compound & space group & observed & method & formation energy from the elements [eV per atom] \\
\hline
Pu2C3-type lanthanum sesquicarbide & - & - & r²SCAN+rVV10 & -0.32 \\
K2PtTe2 & Immm & - & optB86b-vdW & -0.82 \\
FeWP & Pnma, #62 & - & DFT (PBE) & -0.46 \\
RbF & I41md & RbF (Fm-3m): formation enthalpy = -549.3 kJ/mol (298 K) & r²SCAN+rVV10 & -2.87 \\
Mn$_2$UB$_2$ & I4/mmm, #139 & - & DFT (PBE) & -0.28 \\
LaNi2Si2N & I4/mmm & - & r2SCAN meta-GGA & -0.97 \\
manganese tetrafluoride & Pna2$_1$, #33 & MnF4 (phase not stated): formation enthalpy = -1108 kJ/mol (298 K) & r²SCAN+U & -2.43 \\
Pt$_4$RhLa$_2$Si$_3$ & Ibam, #72 & - & r2SCAN meta-GGA & -1.16 \\